ilmenite-type ZnTiO3, (10-11) face, 8.4 Å thick film by rigid-ion Morse (force field) -> surface energy σ 1.67 J m⁻²
monoclinic ZnSnO3 (space group C2/m, monoclinic), (100) face, 19.0 Å thick film by PBE+D3 -> surface energy σ 0.98 J m⁻²
hexagonal Au2AgSn (space group P-6m2, hexagonal), (11-20) face, 6.2 Å thick film by LDA -> surface energy σ 0.89 J m⁻²
rhombohedral In2NSb (space group R3m, rhombohedral), (11-20) face, 5.8 Å thick film by PET-OMat-S (machine-learned potential) -> surface energy σ 0.29 J m⁻²
trigonal Ni2In3 (space group P-3m1, trigonal), (10-10) face, 3.8 Å thick film by PBE -> surface energy σ 1.10 J m⁻²
orthorhombic SnSi2CGe2 (space group Imm2, orthorhombic), (100) face, 3.6 Å thick film by LDA -> surface energy σ 0.83 J m⁻²
α-TiO (space group C2/m), (100) surface, 7.9 Å film by PBEsol -> surface energy σ 2.33 J m⁻²
monoclinic TaAs2 (space group C2/m, monoclinic), (100) face, 8.1 Å thick film by PBE (remark: doubtful: it includes the strain energy of another functional's geometry) -> surface energy σ 1.45 J m⁻²
zinc-blende GaP (space group F-43m), (110) surface, 7.7 Å film by PET-OMat-S (machine-learned potential) -> surface energy σ 0.74 J m⁻²; vs measured: surface energy 1.9 J/m² (zinc-blende, (110) face)
orthorhombic TiAs2 (space group Pnnm, orthorhombic), (010) face, 3.3 Å thick film by PBEsol -> surface energy σ 1.03 J m⁻²
halite (NaCl), (110) face, 12.1 Å thick film by MS2 (remark: doubtful: it includes the strain energy of another functional's geometry) -> surface energy σ 0.35 J m⁻²; vs measured: NaCl (Fm-3m): surface energy 0.3 J/m² (experimental)
trigonal SiC2 (space group P-3m1, trigonal), (10-11) face, 11.9 Å thick film by PBE (remark: doubtful: it includes the strain energy of another functional's geometry) -> surface energy σ 2.22 J m⁻²
PdNi (space group C2/m), (100) surface, 12.8 Å film by LDA (remark: doubtful: it includes the strain energy of another functional's geometry) -> surface energy σ 2.28 J m⁻²
trigonal In2GaN2As (space group P3m1, trigonal), (11-20) face, 3.6 Å thick film by PBEsol -> surface energy σ 0.34 J m⁻²
orthorhombic ordered W0.5Mo0.5Si2 (space group Cmmm, orthorhombic), (100) face, 6.8 Å thick film by MACE-MPA-0 (machine-learned potential) -> surface energy σ 2.07 J m⁻²
TlInS2-II, (11-20) face, 5.8 Å thick film by PET-MAD-S 1.6 (machine-learned potential) -> surface energy σ 0.48 J m⁻²
tetragonal TaSi2 (space group I4/mmm, tetragonal), (001) face, 8.2 Å thick film by PBE (remark: doubtful: it includes the strain energy of another functional's geometry) -> surface energy σ 1.96 J m⁻²
tetragonal ordered Ga0.5Al0.5N (space group P4/mmm, tetragonal), (110) face, 4.1 Å thick film by PET-MAD-S 1.6 (machine-learned potential) -> surface energy σ 1.27 J m⁻²
Hf5CN4 (space group I4/m), (110) surface, 10.2 Å film by PET-OMAD-S (machine-learned potential) -> surface energy σ 2.16 J m⁻²
NbMoCN (space group P3m1), (11-20) surface, 4.4 Å film by r2SCAN (remark: doubtful: it includes the strain energy of another functional's geometry) -> surface energy σ 2.72 J m⁻²
rutile GeO2 (space group P4_2/mnm, tetragonal), (100) face, 11.1 Å thick film by LDA (remark: doubtful: it includes the strain energy of another functional's geometry) -> surface energy σ 1.41 J m⁻²
tetragonal LuRu2Si2 (space group I4/mmm, tetragonal), (100) face, 6.2 Å thick film by PBE -> surface energy σ 2.18 J m⁻²
orthorhombic TaPt3 (space group Pmmn, orthorhombic), (100) face, 6.8 Å thick film by EAM (force field) -> surface energy σ 1.85 J m⁻²
cubic Al2Ru (space group Fm-3m, cubic), (111) face, 13.3 Å thick film by LDA -> surface energy σ 1.52 J m⁻²
zinc blende AlN, (110) face, 6.2 Å thick film by BLYP (remark: doubtful: it includes the strain energy of another functional's geometry) -> surface energy σ 2.25 J m⁻²
cubic K3Sb, (110) face, 8.9 Å thick film by PBE (remark: doubtful: it includes the strain energy of another functional's geometry) -> surface energy σ 0.27 J m⁻²
trigonal WMo2 (space group P-3m1, trigonal), (0001) face, 10.9 Å thick film by MACE-MPA-0 (machine-learned potential) -> surface energy σ 3.30 J m⁻²
PdNiSi2 (space group Pmn21), (010) surface, 5.4 Å film by PBE -> surface energy σ 1.73 J m⁻²
orthorhombic MoPt2 (space group Immm, orthorhombic), (001) face, 8.3 Å thick film by PBEsol -> surface energy σ 2.67 J m⁻²
β-Si3N4, (0001) face, 4.4 Å thick film by r2SCAN (remark: doubtful: it includes the strain energy of another functional's geometry) -> surface energy σ 3.18 J m⁻²; vs measured: Si3N4 (phase not stated): mean surface energy 1.8 J/m² (powder, clean, not oxidised)
zinc blende GaBi (space group F-43m, cubic), (110) face, 9.0 Å thick film by PBEsol -> surface energy σ 0.41 J m⁻²
monoclinic HfSnS4 (space group P2_1, monoclinic), (100) face, 18.6 Å thick film by r2SCAN (remark: doubtful: it includes the strain energy of another functional's geometry) -> surface energy σ 0.49 J m⁻²